Computed values

nickel disilicide [Fm3̄m, no. 225], freestanding 1.86 nm thick membrane with (111) surface orientation, made, 18-atomic-layer slab, Si-terminated on both sides, unrelaxed spacing of 0.78 Å to the subsurface Ni layer | DFT-r2SCAN | N(EF): 0.274 states/(eV atom)
titanium(IV) carbide [Fm3̄m, no. 225], hydrogen atoms randomly occupying carbon lattice sites, concentration 6% on the carbon sublattice, 2.9 per 100 sites overall | LDA on PBEsol geometries | N(EF): 0.20 states/(eV atom)